Computed values

Au on Si's site next to N on Si's site in diamond cubic Si [Fd-3m] (charge -1, spin 1/2, about Cs symmetry, nucleus: Si with 3 Si at 2.31 to 2.35 Å and 1 Au at 2.38 Å, 2.38 Å from the atom with the most spin, mean of 2 alike) was studied in HSE06 (remark: the isotropic part lacks core polarization), where its ²⁹Si isotropic hf coupling (A_xx + A_yy + A_zz)/3 equals -117 MHz and its anisotropic HF interaction constant b for ²⁹Si (defined by A∥ = a + 2b) equals -21.7 MHz.